Computed values

According to RPBE//r²SCAN+rVV10, the reaction F* + H* → HF (ligand's removal by adsorbed hydrogen; following HF → F* + H*) on adsorbate-free Ru(0001) (periodic surface cell, 1.01 nm²) (remark: not checked against measurements) has a reaction energy ΔE_r to the isolated products of 0.50 eV, an E_rxn, adsorbed final state, no desorption of 0.58 eV and an energy required to desorb the gaseous product of -0.08 eV.